Q: What does r2SCAN give for CuAg5 [Cm, #8]?
A: The Re(ε) at 633 nm is -15 and the ε″(633 nm) is 3.4.

Task: estimate the r2SCAN result for NbFe4Co [F-43m, #216].
Answer: Re(ε) at 633 nm -2.1 and ε″(633 nm) 31